Computed values

[PBEsol] BaCl₃Mg₂P₃Sr₃ (space group #8): average volume per atom = 29.0 A^3/atom
[PBE] Mg₃Pb₂Se₆Sn (space group #12): K0 = 54 GPa